Calculated properties

DFT-PBEsol run on Ni₃SO₆ (space group R3, #146) (remark: not the ground state; without LO-TO splitting) finished: ω_max(Γ) = 662 cm⁻¹